Computed values

Nb(CH3)2Cl(ads) → Nb(CH3)Cl(ads) + CH3(ads) on NbSi2(10-12) with Si termination; rev-vdW-DF2; Nb-C bond length in the transition state (breaking bond): 3.30 angstrom; imaginary frequency of the transition state (magnitude, rigid slab): 90 1/cm; net Bader charge of the adsorbate at the transition state: -0.18 e; zero-point energy contribution to the forward activation barrier: -0.02 eV
wurtzite Al0.75Sc0.25N with Si on 6.25% of the cation sites and compensating vacancies on 2.08% of the cation sites, (0001) film at 0% biaxial strain, one quasi-random Al32Sc12Si3N48 cell, single domain; r2SCAN+rVV10 (remark: not checked against measurements); elastic stiffness C11: 324 GPa; elastic stiffness C12: 145 GPa; elastic stiffness C13: 119 GPa; elastic stiffness C33: 241 GPa; elastic stiffness C44: 101 GPa
InGaZnO4 (amorphous), H atom (of a hydroxyl; nearest O at 1.055 and 1.41 Å; its O has Ga at 1.84 Å (which has 4 O), In at 2.13 Å (5 O)) at an O vacancy holding two H (charge +2; as one H on metal and a hydroxyl; the missing O was bonded to 3 In; nearest metals In at 2.0 Å, In at 2.1 Å, In at 2.3 Å, Zn at 3.1 Å and In at 3.2 Å); LAK on r2SCAN geometries (remark: such values missed their lab check, which had only other elements; a learned potential made the glass); C_Q(²H): 0.097 MHz; EFG asymmetry parameter η: 0.22
amorphous InGaZnO_x (In/Ga/Zn molar ratio 4/2/3), In atom (bonded to 5 O; 3.33 Å from the defect) at an O vacancy holding one H (charge +1; as H on metal; the missing O was bonded to 3 In; nearest metals In at 2.0 Å, In at 2.5 Å, Zn at 2.8 Å, In at 2.9 Å and In at 3.3 Å); LAK on r2SCAN geometries (remark: such values missed their lab check, which had only other elements; a learned potential made the glass); nuclear quadrupole interaction constant C_Q(¹¹⁵In): 193 MHz
gas-phase proton-transfer reaction Ga(CH3)3 + HI → Ga(CH3)2I + CH4; ωB97M-V//ωB97X-D3(BJ); κ_Eckart (highest TS, 100 °C): 1.4; κ_Eckart (highest TS, 200 °C): 1.2; κ_Eckart (highest TS, 300 °C): 1.1; κ_Eckart (highest TS, 400 °C): 1.1
H-passivated Ge(100)-(2×1), each dimer atom bonded to one H, reaction Ge-H* + Hf(NMe2)4 → Ge-Hf(NMe2)3* + HNMe2 (ligand exchange on a hydrogen-ended surface), 1.28 nm² cell; rev-vdW-DF2//r2SCAN+rVV10 (remark: not checked against measurements); adsorption energy prior to reaction, negative for binding: -0.61 eV; E(separated products) − E(separated reactants): -0.45 eV; product-complex energy relative to the separated reactants (products adsorbed, not yet desorbed): -0.80 eV; desorption energy E_des (gaseous product): 0.34 eV
gaseous SiFClI2, name: chlorofluorodiiodosilane; B2GP-PLYP-D3(BJ)//ωB97X-D3(BJ); vertical ionization energy: 9.74 eV; adiabatic ionization potential: 9.53 eV
amorphous HfO2 film surface carrying 6.7 fluorine atoms per nm², reaction Hf(C2H5)2* + 2 F* → Hf vacancy + HfF2(C2H5)2(g) at a top Hf atom (originally bonded to 5 F and 1 O), 1.19 nm² cell; rev-vdW-DF2//r2SCAN+rVV10 (remark: not checked against measurements; a state may be metastable; one patch of a glass that a learned potential made; the surface is metastable, as it has a lower form); ΔE_des of the etch product: 3.20 eV
Hf0.5Zr0.5O2:(Gd,Ta) in the polar Pca2₁ phase, on 3.12% and 3.12% of cation sites respectively, stress-free, one quasi-random Hf15Zr15GdTaO64 cell, single domain, axis 1 the long one and 3 along the polarization as counted from fluorite; DFT (LDA) (remark: not checked against measurements); elastic stiffness C11: 408 GPa; elastic stiffness C22: 402 GPa; elastic stiffness C33: 379 GPa; elastic stiffness C23: 136 GPa; elastic stiffness C13: 130 GPa; elastic stiffness C12: 167 GPa
wurtzite BeO [P63mc], interstitial Li, charge +1, no free-carrier scattering, averaged over directions; r2SCAN + T-matrix and Boltzmann transport (remark: this method missed its lab check on dopants that give free carriers; the defect's scattering is probably a little low); defect concentration for a 10% reduction in lattice thermal conductivity at 300 K: 1.5e+19 cm^-3; defect concentration for a 50% reduction in lattice thermal conductivity at 300 K: 2.9e+20 cm^-3
interstitial Co inside the layer in free-standing monolayer 2H-WSe2; r2SCAN+rVV10 (remark: the same atoms are lower as another defect; not checked against measurements); binding energy of the free neutral atom to the sheet (positive if bound): 1.58 eV
the gas-phase reaction Pt(MeCp)Me3 + H2 → PtHMe3 + MeCpH; ωB97M(2)//PBE0-D3(BJ) (remark: not checked against measurements; the saddle lies below the separated products; oxidative addition wasn't searched); one-step enthalpic barrier at 298 K, measured from the isolated reactants: 176.7 kJ mol⁻¹
dangling bond of N3≡Ga• type near the SiO2 interface with both polar faces of GaN, 0.7 Å into the GaN from interface 1, the Ga face, (0001), of GaN against SiO2, total charge 0, reaction: Ga• + H2 → Ga-H + H; DFT-r2SCAN (remark: one path at one site in one model; the released atom ends up bonded, not free; the reactants have a lower arrangement; only H's modes are counted; not checked against measurements); ΔZPE of the forward barrier for H: -0.147 eV; ZPE correction to the forward barrier (D): -0.104 eV; ΔE_ZPE,rev (H): -0.144 eV; ΔE_ZPE,rev (D): -0.102 eV; reaction-energy shift from zero-point motion for ¹H: -0.004 eV; ZPE(final state) − ZPE(initial state), D isotope: -0.002 eV
OH-terminated amorphous TiO2 (4.1 groups/nm²) bearing O-Ru(PhEt)(Et-chd·H)* formed from Ru(PhEt)(Et-chd) and O-H*, reaction Ru(PhEt)(Et-chd·H)* + H2 → RuH(PhEt)(Et-chd·H)* + H* (with that H on an atom that held the fragment), 1.46 nm² cell, gas at 10 Pa; transition-state theory on optB88-vdW//r2SCAN+rVV10 (remark: not checked against measurements; a lower path may exist; one patch of a glass that a learned potential made; the precursor's own reaction is doubtful; with estimated vibrations); decadic logarithm of the rate coefficient in s⁻¹ for reaction out of the adsorbed state at 250 °C: -0.5
diamond cubic Si, point defect Al_Si, in its lowest form at each charge; DFT-r2SCAN; diagonal component of the isotropic elastic dipole tensor, P11 = P22 = P33 (charge state -1, EF at VBM, positive for lattice expansion): 3.2 eV
wurtzite GaN, point defect Fe_Ga, net spin 5 μB at charge 0 and 4 μB at charge -1; DD-r2SCAN (remark: this level is far from its measurements); generalized coordinate change ΔQ, charge states 0/-1: 0.89 amu^½ Å; ΔR_max between charge states 0 and -1: 0.08 angstrom
bare Mo(110) versus amorphous SiO2 with 4.1 OH per nm², initial uptake of MoOCl4 after the inhibitor bis(dimethylamino)dimethylsilane (100 Pa; a full layer wherever it stays), precursor at 10 Pa; transition-state theory on optB88-vdW//r2SCAN+rVV10 (no better than guessing on published processes) (remark: r2SCAN+rVV10 missed its lab check on sticking probabilities; first steps on ideal surfaces, not a film's selectivity; one patch of a glass that a learned potential made; the slab has a lower form; this approach missed its lab check on selectivity; uptake on Mo(110) is rough); log10 of the ratio of the uptake rate on Mo(110) to that on SiO2 at 250 °C: 7.9
cubic InSb [F-43m, No. 216], in tension along [100], other stresses relaxed; HSE06 on r2SCAN geometries (remark: on a coarse k-mesh that may miss the band edges); Eg at the highest stress reached with r2SCAN: 0.00 eV
amorphous InGaZnO_x (In/Ga/Zn molar ratio 2/1/2), O atom (bonded to 3 In and 1 Zn at 1.89 to 2.29 Å), defect-free, quenched sample 1; DFT-r2SCAN (remark: such values missed their lab check; a learned potential made the glass; the sign means little, as η is near 1); nuclear quadrupole coupling constant C_Q of ¹⁷O: 1.32 MHz; EFG asymmetry parameter η: 1
gas-phase proton-transfer reaction MoOCl4 + H2O2 → MoO(OOH)Cl3 + HCl; PW6B95-D3(BJ)//ωB97X-D3(BJ) (remark: the same calculation in ωB97M-V missed its lab check on transition metals' reaction enthalpies); ΔrH(298 K): -12.0 kJ mol⁻¹
gas-phase reaction LaCp3(NCMe) → LaCp3 + MeCN, NCMe: acetonitrile; a collision-limit estimate on r2SCAN-D4//PBE0-D3(BJ) (remark: not checked against measurements); log10(k∞,max/s⁻¹) at 200 °C: 9.6; log10(k∞,max/s⁻¹) at 300 °C: 10.9; log10(k∞,max/s⁻¹) at 400 °C: 11.8
oxygen vacancy (V_O) close to the interface between amorphous Al2O3 and amorphous In3GaZn2O8, 0.6 Å into the amorphous In3GaZn2O8 from interface 2, total charge +2, reaction: H in the O vacancy + H on a nearby anion → the vacancy + H2; DFT-HSE06 (remark: one path at one site in one model; the reactants have a lower arrangement; not checked against measurements); Ea,fwd: 1.16 eV
yttrium-doped Hf0.5Zr0.5O2 in the polar Pca2_1 phase, Y on 6.25% of cation sites with compensating V_O on 1.56% of O sites, (111) film at +1% biaxial strain, one quasi-random Hf15Zr15Y2O63 cell; r2SCAN+rVV10; average AIM (Bader) charge of Y: 2.24 e; average AIM (Bader) charge of Hf: 2.73 e; average AIM (Bader) charge of Zr: 2.69 e; average AIM (Bader) charge of O: -1.36 e
clean RuAl(110) surface, C atom (bonded to 2 H and 2 C; C-C 1.50 to 1.52 Å) of intact adsorbed Ru(EtCp)2, coverage 1.00 per nm²; r2SCAN ΔSCF on r2SCAN+rVV10 geometries (remark: not checked against measurements; partly dissociated, with a bond stretched by over 18%; at best metastable, as a reacted form is lower); core-level C 1s binding-energy shift (relative to C bonded to 2 H and 2 C in gaseous Ru(EtCp)2, after adding the adsorbate-free surface's work function): -0.54 eV; initial-state part of the C 1s shift (relative to C bonded to 2 H and 2 C in gaseous Ru(EtCp)2, after adding the adsorbate-free surface's work function): 1.44 eV; final-state (screening) part of the C 1s shift (relative to C bonded to 2 H and 2 C in gaseous Ru(EtCp)2, after adding the adsorbate-free surface's work function): -1.98 eV
tetragonal (P42/nmc) ZrO2 with Sr on 6.25% of the cation sites and compensating vacancies on 3.12% of the O sites, clamped to the polar phase's (001) plane at 0% biaxial strain, in its own lowest orientation, one quasi-random Zr30Sr2O62 cell; r2SCAN+rVV10 (remark: the tetragonal cell is distorted, and is tetragonal only on average); average Born effective charge of Sr: 2.56 e; average Born effective charge of Zr: 5.36 e; average Born effective charge of O: -2.67 e
amorphous InGaZnO_x (In/Ga/Zn molar ratio 2/1/3), O atom (bonded to 1 Ga and 3 Zn; 2.99 Å from the defect) at an O vacancy (charge 0; the missing O was bonded to 1 In, 1 Ga and 2 Zn; nearest metals Ga at 1.7 Å, In at 1.9 Å, Zn at 2.0 Å, Zn at 2.6 Å and Ga at 2.8 Å); DFT-r2SCAN (remark: not checked against measurements; a learned potential made the glass; it may ionize in a larger cell; with the core hole its sign may differ); O 1s binding energy shift without final-state effects, relative to the O average in the defect-free film: -0.03 eV; initial-state O 1s core-level binding energy shift relative to the same atom in the defect-free structure: -0.20 eV
H-loss step CH3* → CH2* + H* on the ScSi(010) slab (Sc/Si-terminated, bulk cell edges c < a < b); harmonic transition-state theory on RPBE//rev-vdW-DF2 (remark: the program warned about an electronic state); lg(k_fwd/s⁻¹) at 200 °C: -3.9; lg(k_fwd/s⁻¹) at 300 °C: -1.0; lg(k_fwd/s⁻¹) at 400 °C: 1.0; log10 of the reverse reaction rate per site in s⁻¹ at unit coverages and 300 °C: 5.0
aqueous [TaO(C2H4NO2)(OH)2(H2O)] complex, octahedral, singlet, ligand bound by 1 amine N and 1 carboxyl O; ligand, in any protonation state: glycinate; B3LYP-D4/C-PCM with 12 explicit outer waters; number of H-bonds accepted from outer-shell waters: 5
a-Al2O3 with an OH site density of 7.2 sites/nm², reaction MoCl5 → MoCl4* + Cl* at a full inhibitor layer of CF3C2H4SH (bound by CF3C2H4SH + OH* → C3H4SF3* + H2O; 2.7 per nm²), 1.11 nm² cell; HSE06-D3(BJ)//r2SCAN+rVV10 (remark: not checked against measurements; a product has no bond to the surface, and might desorb; a surface atom is drawn up, over an unknown barrier; one patch of a glass that a learned potential made; other bonds change too; the slab has a lower form); reaction energy with the products still adsorbed, referenced to the separated reactants: -2.05 eV
ZB GaAs, point defect Nb_Ga; r2SCAN with HSE06 band edges; max. stable charge state q: 1 e; lowest stable charge state: 0.00 e
gaseous RhO3, name: rhodium trioxide; r2SCAN-D4//ωB97X-D3(BJ) (remark: not checked against measurements); vertical ionization energy: 11.23 eV
gaseous La(SH), name: (sulfanyl)lanthanum; B2GP-PLYP-D3(BJ)//ωB97X-D3(BJ) (remark: not checked against measurements); adiabatic ionization potential: 5.67 eV